Calculated properties

formula  space group  system  theory  E_surf [J/m²]
calcium tantalum nitride CaTa2N2  #166  (01-15) facet  r²SCAN  1.5
Li2Ba2CdTe2SeF2  Imm2  (116) surface  r²SCAN  0.4
MgNiIrIn  F-43m  (110) surface, no spin  GGA-PBEsol  1.4
CdO4Sb2  #135  (100) facet  r²SCAN  0.4